Computed values

GGA-PBEsol run on TaYBe₂Si₂ (P3̄m1), (112̄0)-oriented surface, 7.4 Å thick film finished: near-Fermi-level density of states (DOS, window half-width ≈ 0.2 eV) = 0.504 states/eV per atom
PET-OMAD-S (machine-learned potential) run on AlBP₂ (C2/m), (100)-oriented surface, 11.8 Å thick film finished: surface energy γ = 0.76 J m-2
LDA run on Ge7Si (R3), B substituting for Si, 1 in 4 finished: unit-cell edge length a = 9.555 Å, unit-cell edge length c = 5.907 Å, mean dopant-site bond length (CN = 4) = 2.109 Å, per-atom volume change ΔV/V0 = -2.785 %
HSE06@PBE run on CsCl-type CsBr (Pm-3m), neutral Br interstitial, 32-atom cell finished: calculated maximum bandgap in the neighbourhood of the Fermi energy = 2.923 eV, calculated highest occupied to lowest unoccupied eigenvalue gap = 1.367 eV, net spin magnetization integrated over the cell = 1 μB, maximum site-projected spin moment = 0.306 μB; vs experimental value: undoped CsBr (Pm-3m): band gap 7.3 eV
GGA-PBE run on AlSc₃N₄ (R3̄m), (112̄0)-oriented surface, 6.3 Å thick film finished: EA = 2.55 eV
HSE run on InGa3TeSe3 (P3m1), under -0.75% of biaxial strain in the (0001) plane (on the ordered crystal's own axes) finished: calculated maximum bandgap in the neighbourhood of the Fermi energy = 1.276 eV, calculated highest occupied to lowest unoccupied eigenvalue gap = 1.276 eV
PBE0@PBE run on SrNaAs (P6̄2m), (101̄0)-oriented surface, 6.7 Å thick film finished: EA = 2.22 eV
PET-MAD-S 1.6 (machine-learned potential) run on rock-salt ScAs (Fm-3m) finished: maximum zone-centre vibrational frequency of the computational cell = 222.7 cm-1
GGA-PBE run on GeSi4 (Cm) finished: unit-cell edge length a = 6.761 Å, b-axis lattice constant = 3.905 Å, unit-cell edge length c = 16.06 Å
AM05 run on Ga₃AlH₁₂ (R3̄m) finished: calculated band-gap energy = 0.48 eV
LDA run on GaCoHf (P6̄2m) finished: near-Fermi-level density of states (DOS, window half-width ≈ 0.2 eV) = 0.685 states/eV per atom
rev-vdW-DF2 run on SnNiO₂Cl₂ (Pmm2), Vac_O× (site 2 of 2), 24-atom supercell, referenced to the pure elements finished: formation enthalpy = 3.49 eV
GGA-PBEsol run on Ga₂In₃P₄As (Imm2), (010)-oriented surface, 4.1 Å thick film finished: EA = 3.79 eV
GGA-PBEsol run on Fe (Fm3̄m), (001)-oriented surface, 8.5 Å thick film (remark: doubtful) finished: near-Fermi-level density of states (DOS, window half-width ≈ 0.2 eV) = 1.063 states/eV per atom, degree of spin polarisation around EF = -6.63 %, maximum site-projected spin moment = 2.560 μB
GGA-PBEsol run on tetragonal BaTiO3 (P4mm) finished: unit-cell edge length a = 3.968 Å, unit-cell edge length c = 4.069 Å, crystallographic density Dx = 6.045 g/cm^3, nearest-neighbor distance averaged over all atoms = 2.089 Å, mean separation ⟨d⟩ between barium and its 12 closest neighbors = 2.831 Å; vs experimental value: a = 3.995, c = 4.034 Å (tetragonal, 298 K), density 6.017 g/cm³
GGA-PBEsol run on vacancy-ordered double perovskite Rb2HfCl6 (Fm-3m) finished: E_f = -2.24 eV/atom